| Formula | Space group | Case | Method | Result |
|---|---|---|---|---|
| PbTiS3 | Pm-3m | - | TPSS | electronic density of states near the Fermi level (within about 0.2 eV) 0.291 states/eV per atom |
| Sr2Cu2O5 | Pbam | -1% uniaxial strain along [001] | r2SCAN meta-GGA | computed electronic band gap 0.0 eV |